Computed values

orthorhombic MgFe2PdO6 [Pna2_1] was studied in PBEsol+DMFT at 600 K with no U on the anions, where its photon energy at which an insulator's DMFT absorption coefficient reaches 5 μm⁻¹ equals 1.2 eV, its α(633 nm) from DMFT equals 15.3 per μm, its R(633 nm) from DMFT equals 22 %, its PM-state gap in the DMFT optical-response calculation equals 0.9 eV and its DMFT solar absorptance of a 200 nm film equals 78 %.